According to r2SCAN, the recoil ejection of O from the surface of initially bare Ru(10-10), then modified (added O: 8.7 per nm²) (kick along the outward normal to the O atom, which has 3 O-Ru bonds to the surface and is outermost, 0.92 nm² cell at 0 K) has a mean length of its O–Ru bonds with the surface prior to the kick of 2.03 angstrom, a Bader effective charge of the struck oxygen atom before momentum transfer of -0.78 e and an avg. Bader charge (bonded Ru neighbors, pre-kick) of 0.44 e.